formula; case; functional; distance between the Sc and Br atoms whose bond is broken in the reaction [angstrom]; bond order (Mayer) of the Sc–Br bond broken on going from reactants to products; distance between the H and O atoms whose bond is broken in the reaction [angstrom]; bond order (Mayer) of the H–O bond broken on going from reactants to products; separation of the scandium and oxygen atoms between which the reaction forms a bond [angstrom]; Mayer bond order (MBO) of the Sc–O bond created during the reaction
the reactant complex of the gas-phase protolysis Sc(CH3O)Br2 + CH3OH → Sc(CH3O)2Br + HBr; singlet; ωB97X-D3(BJ); 2.49; 0.91; 0.97; 0.93; 2.17; 0.32